trigonal InAlSbAs(11-20) slab [P3m1], 10.9-Å-thick slab by PET-MAD-S 1.6 (machine-learned potential) → γ_surf 0.5 J m⁻²
orthorhombic BiSeI(010) slab [Pnma], 8.5-Å-thick slab by r2SCAN meta-GGA → γ_surf 0.2 J m⁻²
cubic ordered Ta0.25Nb0.75(110) slab [Fm-3m], 4.7-Å-thick slab by WC (remark: doubtful: it includes the strain energy of another functional's geometry) → γ_surf 2.4 J m⁻²
zincblende AlP(110) slab [F-43m], 11.7-Å-thick slab by DFT (PBE) → γ_surf 0.9 J m⁻²
hexagonal ZrN(10-10) slab [P6_3/mmc], 5.5-Å-thick slab by rev-vdW-DF2 (remark: doubtful: it includes the strain energy of another functional's geometry) → γ_surf 2.3 J m⁻²
orthorhombic PdNiGe(100) slab [Pmn2_1], 5.9-Å-thick slab by PET-OMat-S (machine-learned potential) → γ_surf 1.3 J m⁻²
tetragonal RuCoAl2(110) slab [P4/mmm], 8.2-Å-thick slab by DFT (PBE) (remark: doubtful: it includes the strain energy of another functional's geometry) → γ_surf 2.2 J m⁻²
monoclinic HfWN2O2(010) slab [Pc], 10.1-Å-thick slab by DFT (PBEsol) → γ_surf 0.7 J m⁻²